Computed values

potassium hexafluoroiridate(IV) (P-3m1, #164), neutral point defect He_i, 27-atom cell, from the pure elements by HSE06 (remark: doubtful: it includes the strain energy of another functional's geometry) → formation energy 0.90 eV
ZnPt2IrSc4 (R-3m, #166), neutral point defect Pt_Ir, 32-atom cell, from the pure elements by r2SCAN → formation energy -0.39 eV
Ga3InS4 (R3m, #160), neutral point defect In_S (site 2 of 4), 32-atom cell, from the pure elements by r2SCAN (remark: doubtful: it includes the strain energy of another functional's geometry) → formation energy 3.29 eV
CdBa2TeO6 (Fm-3m, #225), neutral point defect V_Ba, 30-atom cell, from the pure elements by r2SCAN → formation energy 10.16 eV
Cd2SnGeAs4 (I-42m), neutral Sn vacancy, 32-atom cell, from the pure elements by PBEsol → formation energy 2.63 eV
TiMg7H16 (Fm-3m, #225), neutral point defect Ti_i, 24-atom cell, from the pure elements by SevenNet-0 (machine-learned potential) → formation energy 1.08 eV
GaTi2Ge3 (Amm2, #38), neutral point defect V_Ga, 54-atom cell, from the pure elements by HSE06 (remark: doubtful: it includes the strain energy of another functional's geometry) → formation energy 1.40 eV
Al2GaN3 (P4/nmm, #129), neutral point defect Al_Ga, 48-atom cell, from the pure elements by r2SCAN → formation energy -2.57 eV
PdPt7Ge2Si6 (Pm, #6), neutral point defect V_Pt (site 4 of 7), 32-atom cell, from the pure elements by PBEsol → formation energy 2.09 eV
Sn12ScLa3 (P4/mmm, #123), neutral point defect C_i, 32-atom cell, from the pure elements by r2SCAN → formation energy 2.12 eV
Al2Cu2NiRhHf2 (P-4m2, #115), neutral point defect V_Ni, 32-atom cell, from the pure elements by r2SCAN → formation energy 1.71 eV
Pb2SeTe (I41/amd, #141), neutral point defect V_Pb, 32-atom cell, from the pure elements by LDA (remark: doubtful: it includes the strain energy of another functional's geometry) → formation energy 2.19 eV
LiBaSb (P63/mmc), neutral Li vacancy, 24-atom cell, from the pure elements by LDA (remark: doubtful: it includes the strain energy of another functional's geometry) → formation energy 1.58 eV
Mg6CuGa2 (P-62m), neutral Mg vacancy (12-fold site), 27-atom cell, from the pure elements by PBEsol → formation energy 1.02 eV
SnAl2Ag9 (P4/mmm, #123), neutral point defect C_i, 24-atom cell, from the pure elements by r2SCAN → formation energy 2.80 eV
AuYBa2O6 (Fm-3m, #225), neutral point defect V_Y, 40-atom cell, from the pure elements by r²SCAN+rVV10 → formation energy 13.45 eV
LaZr2Ga2 (I4/mmm), neutral Ga-on-Zr antisite, 25-atom cell, from the pure elements by PBEsol → formation energy -0.46 eV
Mo2P3As (Cm), neutral As vacancy, 36-atom cell, from the pure elements by r²SCAN+D3(BJ) (remark: doubtful: it includes the strain energy of another functional's geometry) → formation energy 3.18 eV
AlIn3N2As2 (Pm, #6), neutral point defect As_In (site 2 of 6), 32-atom cell, from the pure elements by r2SCAN → formation energy 1.01 eV
TaNbAsP (P1), neutral P-on-As antisite (next to 2 Nb and 4 Ta), 24-atom cell, from the pure elements by PET-OMat-S (machine-learned potential) → formation energy -0.70 eV
Al2B4PAs5 (Cm, #8), neutral point defect V_As (site 4 of 5), 36-atom cell, from the pure elements by LDA (remark: doubtful: it includes the strain energy of another functional's geometry) → formation energy 2.58 eV
Hf3Zr3ZnBi2 (P31m), neutral Hf-on-Bi antisite, 27-atom cell, from the pure elements by HSE06 (remark: doubtful: it includes the strain energy of another functional's geometry) → formation energy 2.94 eV
BaMg2Bi2 (I4/mmm), neutral Mg vacancy, 45-atom cell, from the pure elements by HSE06 (remark: doubtful: it includes the strain energy of another functional's geometry) → formation energy 1.73 eV
MnCo4In (F-43m), neutral In vacancy, 24-atom cell, from the pure elements by SevenNet-0 (machine-learned potential) → formation energy 2.09 eV
InGa5AlAs7 (R3m), neutral As vacancy (site 1 of 7), 42-atom cell, from the pure elements by GAM (remark: doubtful: it includes the strain energy of another functional's geometry) → formation energy 2.46 eV
Sn3TaS8 (P-3m1, #164), neutral point defect V_Sn (site 2 of 2), 36-atom cell, from the pure elements by r²SCAN+D3(BJ) → formation energy 6.74 eV
VTiC (I-4m2, #119), neutral point defect v_C (next to 2 Ti and 4 V), 30-atom cell, from the pure elements by HSE06 (remark: doubtful: it includes the strain energy of another functional's geometry) → formation energy 2.68 eV
PdAu12Ag3 (P4/mmm), neutral Au-on-Ag antisite (site 2 of 2), 32-atom cell, from the pure elements by AM05 (remark: doubtful: it includes the strain energy of another functional's geometry) → formation energy 0.15 eV
AlScY6N8 (P2/m, #10), neutral point defect Sc_i, 32-atom cell, from the pure elements by HSE06 (remark: doubtful: it includes the strain energy of another functional's geometry) → formation energy 0.68 eV
Sb2STe2 (Cm, #8), neutral point defect S_i, 30-atom cell, from the pure elements by optB88-vdW (remark: doubtful: it includes the strain energy of another functional's geometry) → formation energy 1.38 eV
Al11RhLa (P-1, #2), neutral point defect Rh_i, 26-atom cell, from the pure elements by r²SCAN+rVV10 (remark: doubtful: it includes the strain energy of another functional's geometry) → formation energy -0.56 eV
W5V5Ti2 (P3m1, #156), neutral point defect W_Ti (14-fold site), 36-atom cell, from the pure elements by PET-MAD-S 1.6 (machine-learned potential) → formation energy -0.18 eV